Computed values

Nd4O5(O2)2 in C2/m, #12 was studied in r2SCAN+rVV10, where its modulus of rigidity (G) equals 36 GPa and its modulus of elasticity equals 93 GPa.
ThSbTe in P4/nmm, #129 was studied in DFT (r2SCAN), where its modulus of rigidity (G) equals 34.5 GPa and its modulus of elasticity equals 89 GPa.
Within DFT (r2SCAN), LiGaH4 in C222_1, #20 is found to have a modulus of rigidity (G) of 3.8 GPa and a modulus of elasticity of 9 GPa.
Within r2SCAN+rVV10, Cu3TeS3Cl in R3m, #160 is found to have a modulus of rigidity (G) of 16 GPa and a modulus of elasticity of 45 GPa.